DFT results

Calculations on electrons in the conduction band of ErOF (#166) with HSE yield an absolute Seebeck coefficient S(T = 600 K) at doping level N = 1e+18 cm⁻³ of -723 μV K⁻¹, an absolute Seebeck coefficient S(T = 600 K) at doping level N = 1e+19 cm⁻³ of -524 μV K⁻¹, an absolute Seebeck coefficient S(T = 600 K) at doping level N = 1e+20 cm⁻³ of -326 μV K⁻¹ and an absolute Seebeck coefficient S(T = 600 K) at doping level N = 1e+21 cm⁻³ of -132 μV K⁻¹.
Calculations on holes in the valence band of SrBi$_2$O$_4$ (#12) with HSE06 with spin–orbit coupling yield an absolute Seebeck coefficient S(T = 600 K) at doping level N = 1e+18 cm⁻³ of 755 μV K⁻¹, an absolute Seebeck coefficient S(T = 600 K) at doping level N = 1e+19 cm⁻³ of 556 μV K⁻¹, an absolute Seebeck coefficient S(T = 600 K) at doping level N = 1e+20 cm⁻³ of 359 μV K⁻¹ and an absolute Seebeck coefficient S(T = 600 K) at doping level N = 1e+21 cm⁻³ of 166 μV K⁻¹.
Calculations on the Ga 2p photoelectron line of ordered Ga$_{0.875}$Al$_{0.125}$As (#216) (reference: gallium, in space group 64) with r²SCAN yield an electron binding energy with the valence band edge E$_v$ taken as zero of 1116.63 eV, a core-level shift of 0.23 eV, an initial-state core-level shift of -0.37 eV and a final-state contribution to the core-level shift of 0.60 eV.
With r2SCAN and HSE06, we obtain for LiSr$_2$CoN$_2$ (#136) a highest polar longitudinal optical phonon frequency of 715 cm^-1.
Calculations on electrons in the conduction band of CdAlSbSe (#160) with HSE06 with spin–orbit coupling yield an absolute Seebeck coefficient S(T = 300 K) at doping level N = 1e+18 cm⁻³ of -240 μV K⁻¹, an absolute Seebeck coefficient S(T = 300 K) at doping level N = 1e+19 cm⁻³ of -87 μV K⁻¹ and an absolute Seebeck coefficient S(T = 300 K) at doping level N = 1e+20 cm⁻³ of -24 μV K⁻¹.
Calculations on Sr$_5$As$_2$P$_6$ (#12) with r2SCAN+rVV10 yield a mean phonon frequency ⟨ω⟩ for Sr atoms of 115 cm^-1, a mean phonon frequency ⟨ω⟩ for As atoms of 145 cm^-1 and a mean phonon frequency ⟨ω⟩ for P atoms of 269 cm^-1.
Calculations on SnO(SeO$_3$) (#46) with r²SCAN yield a specific isochoric heat capacity c$_v$ at T = 298 K of 0.429 kJ/(kg K).
With r2SCAN+U, we obtain for MnTi(PO4)2 (P21/m) (at 600 K) a heat-carrier mean free path (median) of 13 nm, a median group velocity v$_g$ of the heat carriers of 3.2 km/s and a median phonon lifetime (heat-carrying modes) of 4.0 ps.
Calculations on Ca2TiO4 (Pnma) (at 300 K) with r²SCAN yield a lattice thermal conductivity along the a axis of 4.3 W/m-K, a lattice thermal conductivity along [010] of 7.3 W/m-K and a LTC along the c-axis of 7.5 W/m-K.
Calculations on mullite-type Bi$_2$Al$_4$O$_9$ with r²SCAN yield an avg. on-site spring constant k of Bi of 258 N/m, an avg. on-site spring constant k of Al of 371 N/m and an avg. on-site spring constant k of O of 257 N/m.
Calculations on electrons in the conduction band of AgScCr$_2$O$_8$·2H$_2$O (#2) with r2SCAN with spin–orbit coupling yield a maximum power factor divided by relaxation time at 300 K of 13 ×10¹⁰ W/(m K² s), a maximum power factor divided by relaxation time at 600 K of 16 ×10¹⁰ W/(m K² s) and a maximum power factor divided by relaxation time at 900 K of 16 ×10¹⁰ W/(m K² s).
Calculations on electrons in LuNbO4 (C2/m) with HSE06 with spin–orbit coupling yield an absolute Seebeck coefficient S(T = 300 K) at doping level N = 1e+18 cm⁻³ of -529 μV K⁻¹, an absolute Seebeck coefficient S(T = 300 K) at doping level N = 1e+19 cm⁻³ of -332 μV K⁻¹, an absolute Seebeck coefficient S(T = 300 K) at doping level N = 1e+20 cm⁻³ of -153 μV K⁻¹ and an absolute Seebeck coefficient S(T = 300 K) at doping level N = 1e+21 cm⁻³ of -43 μV K⁻¹.
With HSE06 with spin–orbit coupling, we obtain for holes in the valence band of MgSeO$_4$ (#63) an absolute Seebeck coefficient S(T = 300 K) at doping level N = 1e+18 cm⁻³ of 653 μV K⁻¹, an absolute Seebeck coefficient S(T = 300 K) at doping level N = 1e+19 cm⁻³ of 456 μV K⁻¹, an absolute Seebeck coefficient S(T = 300 K) at doping level N = 1e+20 cm⁻³ of 266 μV K⁻¹ and an absolute Seebeck coefficient S(T = 300 K) at doping level N = 1e+21 cm⁻³ of 129 μV K⁻¹.
Calculations on ZrOS (#198) with r²SCAN yield a maximum thickness-shear electromechanical coupling coefficient k² of 3.4 %, a maximum clamped-film piezoelectric constant e$_{31}$,f of 0.67 C m⁻² and a largest piezoelectric energy harvesting (PEH) figure of merit of 3.0 GPa.
Calculations on holes in the valence band of C$_{12}$H$_{14}$O$_{16}$Zn$_3$ (#2) with HSE06 with spin–orbit coupling (remark: The holes are so heavy that they may hop rather than move in bands, which the calculation assumes) yield a maximum power factor divided by relaxation time at 300 K of 4.2 ×10¹⁰ W/(m K² s), a maximum power factor divided by relaxation time at 600 K of 2.6 ×10¹⁰ W/(m K² s) and a maximum power factor divided by relaxation time at 900 K of 2.0 ×10¹⁰ W/(m K² s).
Calculations on Cs3AuSi4 (Pmmn) with r²SCAN yield an avg. on-site spring constant k of Cs of 24 N/m, an avg. on-site spring constant k of Au of 95 N/m and an avg. on-site spring constant k of Si of 131 N/m.